DFT results

underdense amorphous InGaZnO4 of density 4.75 g/cm³, O atom (bonded to 1 In and 3 Zn at 1.93 to 2.19 Å), pristine, quenched model 3 by r2SCAN (remark: such values missed their lab check; a learned potential made the glass) => oxygen-17 quadrupolar coupling C_Q -2.67 MHz, electric-field-gradient (EFG) asymmetry η 0.84